Simulation summary

| Formula | Space group | Method | Remark | Highest optical phonon frequency at Γ [1/cm] |
|---|---|---|---|---|
| MgTaPt6 | P4/mmm | SevenNet-0 (machine-learned potential) | without LO-TO splitting | 240 |
| Ta2Pt9Ni | P4/mmm | DFT (r2SCAN) | doubtful; without LO-TO splitting | 220 |